{"compound": "gas-phase reaction CH3CH(CH3)CH3 → CH3CHCH3 + CH3", "method": "a collision-limit estimate on r2SCAN-D4//PBE0-D3(BJ) with Lindemann falloff", "remark": "not checked against measurements", "log10 of the upper-bound first-order rate constant (s⁻¹) at 300 °C under 100 Pa of N2": -9.9}
{"compound": "a 5-layer stack of WS2 in AbA BcB CbC BaB AbA stacking", "system": "sites lettered from the bottom, anions in capitals", "method": "optB86b-vdW", "remark": "not checked against measurements", "average electrostatic potential at the atoms of layer 2 relative to those of layer 1 (layers numbered from the bottom) [mV]": -49.8, "average electrostatic potential at the atoms of layer 3 relative to those of layer 2 (layers numbered from the bottom) [mV]": -0.5, "average electrostatic potential at the atoms of layer 4 relative to those of layer 3 (layers numbered from the bottom) [mV]": -57.2, "average electrostatic potential at the atoms of layer 5 relative to those of layer 4 (layers numbered from the bottom) [mV]": -7.9}
{"compound": "bare GaN (10-10) substrate", "system": "C atom (in C2H6N; bonded to 3 H and N; one of 2 alike) of the adsorbed product of the step Hf(NMe2)4 → Hf(NMe2)3* + NMe2*, at a coverage of 1.01/nm²", "method": "r2SCAN+rVV10", "remark": "the product may have lower forms", "shortest C–H bond length [angstrom]": 1.08, "longest C–H bond length [angstrom]": 1.10, "bond length d(C-N) [angstrom]": 1.47, "z − z(top heavy atom of the adsorbate-free surface) [angstrom]": 2.3}
{"compound": "amorphous Ga-Zn oxide (Ga:Zn = 1:2)", "system": "Ga atom (bonded to 4 O; 3.24 Å from the defect) at an O vacancy holding one H (charge -1; as H on metal; the missing O was bonded to 2 Ga and 1 Zn; nearest metals Zn at 1.6 Å, Ga at 1.8 Å, Zn at 3.0 Å, Ga at 3.2 Å and Zn at 3.3 Å)", "method": "r2SCAN meta-GGA", "remark": "such values missed their lab check; a learned potential made the glass; metals trap two of the electrons, and in HSE06 such forms are almost never as stable as charge +1", "⁷¹Ga quadrupolar coupling constant C_Q [MHz]": 23.5, "quadrupole asymmetry parameter η": 0.14}
{"compound": "a free-standing (111) film of 5 cation layers cut from polar orthorhombic (Pca21) ZrO2", "system": "polar axis c, at +1.5% biaxial strain, bare", "method": "r2SCAN+rVV10", "remark": "the same calculation in HSE06 missed its lab check; the k-mesh can miss a band edge", "ionisation energy from the bulk band edge (polarisation's positive face) [eV]": 6.64, "ionization energy from the bulk VBM at the negative polar surface [eV]": 7.81}
{"compound": "amorphous Si3N4 with surface densities of 4.3 NH2 and 4.3 NH per nm²", "system": "reaction C3H7Cl2Si* + H2 → C3H8Cl2Si + H* at a full inhibitor layer of trichloro(propyl)silane (bound by Si(nPr)Cl3 + H* → SiC3H7Cl2* + HCl; 2.6 per nm²), A = 1.16 nm² per cell", "method": "optB88-vdW//r2SCAN+rVV10", "remark": "r2SCAN+rVV10 missed its lab check on layers' densities and losses; a higher saddle may lie on the way; its edge-sharing tetrahedra may be unusually reactive; one patch of a glass that a learned potential made; the slab has a lower form", "barrier height measured from the adsorbed state [eV]": 2.10, "saddle-point energy relative to the isolated reactants [eV]": 2.01}
{"compound": "atomic N adsorbed on hydroxylated wurtzite ZnO(0001), with 5.6 bridging OH per nm²", "system": "surface coverage 0.92 /nm²", "method": "rev-vdW-DF2//r2SCAN+rVV10", "remark": "not checked against measurements; the slab has an unscreened polarization field; a bond of the surface opens", "electronic adsorption energy ΔE_ads, exothermic negative [eV]": -2.22, "adsorption energy using one-half the total energy of free N2 as the zero [eV]": 2.94}
{"compound": "non-crystalline InGaZnO4 formed by cooling at 270 kelvin per picosecond", "system": "O atom (bonded to 1 In and 2 Ga; 2.91 Å from the defect) at an O vacancy holding two H (charge +2; as one H on metal and a hydroxyl; the missing O was bonded to 2 In and 2 Ga; nearest metals Ga at 1.8 Å, In at 2.0 Å, Ga at 2.4 Å, In at 2.6 Å and In at 3.7 Å)", "method": "HSE06 on r2SCAN geometries", "remark": "such values missed their lab check; a learned potential made the glass", "nuclear quadrupole coupling constant C_Q of ¹⁷O [MHz]": 5.33}